Crystal  System  Method  Remark  Result
amorphous Ga-Zn oxide (Ga:Zn = 5:1)  O atom (bonded to 2 Ga; 2.38 Å from the defect) at interstitial H (charge -1; as a hydroxyl; nearest metals Zn at 2.5 Å, Ga at 2.5 Å, Zn at 2.6 Å, Ga at 2.8 Å and Ga at 3.0 Å)  DFT-r2SCAN  such values missed their lab check; a learned potential made the glass; metals trap two of the electrons  ¹⁷O C_Q 5.65 MHz; quadrupole asymmetry parameter η 0.62
amorphous In-Ga oxide (In:Ga = 3:1)  O atom (bonded to 2 In and 1 Ga; 2.36 Å from the defect) at an O vacancy (charge +2; the missing O was bonded to 3 In and 1 Ga; nearest metals In at 2.1 Å, Ga at 2.4 Å, In at 2.5 Å, In at 2.7 Å and Ga at 3.3 Å)  LAK on r²SCAN geometries  such values missed their lab check; a learned potential made the glass  ¹⁷O C_Q 4.64 MHz
amorphous In-Ga-Zn-O (In:Ga:Zn = 1:1:2)  O atom (bonded to 2 Ga and 1 Zn at 1.87 to 1.94 Å), quenched, defect-free, sample ID 7  HSE06 on r²SCAN geometries  such values missed their lab check; a learned potential made the glass  ¹⁷O C_Q 5.15 MHz
amorphous In-Ga mixed oxide with a molar In-to-Ga ratio of 1:1  O atom (bonded to 3 Ga; 3.81 Å from the defect) at an O vacancy (charge +2; the missing O was bonded to 1 In and 2 Ga; nearest metals In at 2.2 Å, Ga at 2.4 Å, Ga at 2.8 Å, In at 2.9 Å and In at 3.4 Å)  LAK on r²SCAN geometries  such values missed their lab check; a learned potential made the glass; includes a lasting rearrangement of the glass  ¹⁷O C_Q 4.59 MHz